interstitial O in non-crystalline Ga-Zn oxide of metal ratio Ga:Zn = 1:2, site whose relaxed q = 0 state is a peroxy group, bonds in Å: first O to Ga 1.86 and Zn 2.09, second O to Zn 1.91 and 2.12 by HSE06 (remark: a learned potential made the glass; not checked against measurements, and a related check on crystals missed; a single hole may be bound too weakly; one site in one model; includes a lasting rearrangement of the glass; a lower form of another sort isn't counted) => (0/-1) level's depth below the conduction band minimum 1.05 eV, (-1/-2) level's depth below the conduction band minimum 1.70 eV, (0/-1) level relative to the valence band maximum 1.71 eV, (-1/-2) level relative to the valence band maximum 1.06 eV